Calculations on a V_Zr^0 center in MgPt2Zr2 (P4/mbm, No. 127) (30 atoms per supercell) with r2SCAN meta-GGA yield an average outward relaxation of the first-neighbor shell around the defect of 0.006 angstrom and a maximum atomic displacement in the host lattice of 0.105 angstrom.

With r2SCAN meta-GGA, we obtain for a neutral Mg-on-Rh antisite in Mg4Rh2Ag3 (P-3m1) (36-atom cell) an average outward relaxation of the first-neighbor shell around the defect of 0.060 angstrom and a maximum atomic displacement in the host lattice of 0.217 angstrom.

With r2SCAN meta-GGA, we obtain for a Vac_Ti^0 center in NTiV (P3m1, No. 156) (27 atoms per supercell) an average outward relaxation of the first-neighbor shell around the defect of 0.088 angstrom and a maximum atomic displacement in the host lattice of 0.090 angstrom.

Calculations on a Ga_Pt^0 center in Ga3PtZr2 (P63/mmc, No. 194) (36 atoms per supercell) with r2SCAN meta-GGA yield an average outward relaxation of the first-neighbor shell around the defect of 0.066 angstrom and a maximum atomic displacement in the host lattice of 0.067 angstrom.

With HSE06 hybrid DFT, we obtain for an Al_Y^0 center in yttrium monoaluminate (R-3c, No. 167) (40 atoms per supercell) an average outward relaxation of the first-neighbor shell around the defect of -0.342 angstrom and a maximum atomic displacement in the host lattice of 0.350 angstrom.

With r2SCAN meta-GGA, we obtain for a neutral Sn-on-Pd antisite (site 2 of 3) in Sr2Pd4Sn3As (P-4m2) (30-atom cell) an average outward relaxation of the first-neighbor shell around the defect of 0.195 angstrom and a maximum atomic displacement in the host lattice of 0.204 angstrom.

Calculations on a V_B^0 center (next to 2 As and 2 P) in As2B4PSb (Pmm2, No. 25) (64 atoms per supercell) with r2SCAN meta-GGA yield an average outward relaxation of the first-neighbor shell around the defect of 0.042 angstrom and a maximum atomic displacement in the host lattice of 0.142 angstrom.

With r2SCAN meta-GGA, we obtain for a neutral Hg-on-Te antisite (site 6 of 7) in Cd5Hg2Te7 (Cm) (42-atom cell) an average outward relaxation of the first-neighbor shell around the defect of 0.042 angstrom and a maximum atomic displacement in the host lattice of 0.138 angstrom.

Calculations on a Mg_Ti^0 center in AlMg2S8Ti3 (R-3m, No. 166) (28 atoms per supercell) with r2SCAN meta-GGA yield an average outward relaxation of the first-neighbor shell around the defect of 0.054 angstrom and a maximum atomic displacement in the host lattice of 0.070 angstrom.

Calculations on a V_S^0 center (5-fold site) in S8Sc6Zr (Fm-3m, No. 225) (30 atoms per supercell) with r2SCAN meta-GGA yield an average outward relaxation of the first-neighbor shell around the defect of 0.020 angstrom and a maximum atomic displacement in the host lattice of 0.116 angstrom.

Calculations on a V_Pt^0 center in EuPtSi (P213, No. 198) (24 atoms per supercell) with DFT (PBEsol) yield an average outward relaxation of the first-neighbor shell around the defect of -0.689 angstrom and a maximum atomic displacement in the host lattice of 0.701 angstrom.

Calculations on a V_Ir^0 center (4-fold site) in AgGe4Ir3Sr2 (C222, No. 21) (30 atoms per supercell) with r2SCAN meta-GGA yield an average outward relaxation of the first-neighbor shell around the defect of 0.192 angstrom and a maximum atomic displacement in the host lattice of 0.204 angstrom.

With r2SCAN meta-GGA, we obtain for a V_Sb^0 center (site 2 of 2) in As2In7P2Sb3 (I-4m2, No. 119) (28 atoms per supercell) an average outward relaxation of the first-neighbor shell around the defect of -0.251 angstrom and a maximum atomic displacement in the host lattice of 0.780 angstrom.

Calculations on a V_P^0 center (next to 4 S) in LaP2S7Tl2 (C2/m, No. 12) (24 atoms per supercell) with r2SCAN meta-GGA yield an average outward relaxation of the first-neighbor shell around the defect of -0.397 angstrom and a maximum atomic displacement in the host lattice of 1.700 angstrom.

Calculations on a V_Au^0 center in AlAuHfNi (P-3m1, No. 164) (32 atoms per supercell) with r2SCAN meta-GGA yield an average outward relaxation of the first-neighbor shell around the defect of -0.093 angstrom and a maximum atomic displacement in the host lattice of 0.186 angstrom.

With r2SCAN meta-GGA, we obtain for a V_Al^0 center in Al2As2GaSb (Imm2, No. 44) (30 atoms per supercell) an average outward relaxation of the first-neighbor shell around the defect of -0.157 angstrom and a maximum atomic displacement in the host lattice of 0.282 angstrom.